GGA-PBEsol gives Mo incorporated on the Sn sublattice in cassiterite (SnO₂) (on 1 of 8 sublattice sites) (remark: doubtful: the moment doesn't fit the electron count, so bands are partly filled on this k-mesh) a net spin moment of the cell of 1.626 μB and a largest spin moment on one atom of 1.270 μB.

r²SCAN predicts that Te substituting for Cl (site 1 of 2) in Rb4Cl3Br in I4/mmm (1 in 15) has a net spin moment of the cell of 1 μB and a largest spin moment on one atom of 0.744 μB.

GGA-PBEsol predicts that As incorporated on the Zn sublattice (site 1 of 2) in Zn₃Ta₂O₈ in C2/c (on 1 of 6 sublattice sites) has a net spin moment of the cell of 0.998 μB and a largest spin moment on one atom of 0.333 μB.

HLE17 predicts that In incorporated on the Sn sublattice in SrSnTeO₆ in P312 (on 1 of 6 sublattice sites) has a net spin moment of the cell of 1 μB and a largest spin moment on one atom of 0.102 μB.

GGA-PBEsol gives Te incorporated on the Cl sublattice (4-fold site) in KCl₃ in P1̄ (on 1 of 24 sublattice sites) a net spin moment of the cell of 1 μB and a largest spin moment on one atom of 0.374 μB.

rVV10 gives P incorporated on the S sublattice (2-fold site) in PtGeS₂Se in C2/m (doped with 12.5% phosphorus) a net spin moment of the cell of 1 μB and a largest spin moment on one atom of 0.411 μB.

r²SCAN+rVV10 gives a neutral missing Ti atom in TiGeO₄ in Pmc2₁ (24-atom supercell) a net spin moment of the cell of 2 μB and a largest spin moment on one atom of 0.670 μB.

BEEF-vdW gives Au substituting for Nb in palmierite-type Ba3Nb2O8 in R-3m (1 in 4) a net spin moment of the cell of 2 μB and a largest spin moment on one atom of 0.566 μB.